InGaZnO4 (amorphous, low density, 5.53 g/cm³), O atom (bonded to 1 In and 2 Ga; 2.77 Å from the defect) at an O vacancy holding one H (charge -1; as H on metal; the missing O was bonded to 1 Ga and 2 Zn; nearest metals Ga at 1.8 Å, Zn at 2.1 Å, Zn at 2.6 Å, In at 2.9 Å and Ga at 3.1 Å) by DFT (r2SCAN) (remark: not checked against measurements; a learned potential made the glass; the structure isn't a minimum in HSE06; it may ionize in a larger cell; metals trap two of the electrons, and in HSE06 such forms are almost never as stable as charge +1; includes a lasting rearrangement of the glass; without the cell's charged background, about 0.2 eV higher per unit of positive charge; with the core hole its sign may differ) => initial-state oxygen 1s core-electron binding energy minus its mean value in the film without defects -0.19 eV, initial-state O 1s core-level shift (CLS) from the same atom's binding energy in the pristine structure -0.06 eV